Calculated properties

According to HSE06, cubic perovskite strontium metasilicate (-1.5% biaxial strain in the (001) plane) has a calculated band gap of 4.95 eV.

According to HLE17, AuGa4Sb [R-3m] has an electronic DOS in a window of about ±0.2 eV centered on the Fermi energy of 0.416 states/eV per atom.

At the BLYP level, RhIrNi$_{2}$Al$_{4}$ [Pmm2] shows a ΔE$_{f}$ of -0.84 eV per atom.

According to r2SCAN, PbCa$_{2}$NP [P4/mmm] has a ΔE$_{f}$ of -0.64 eV per atom.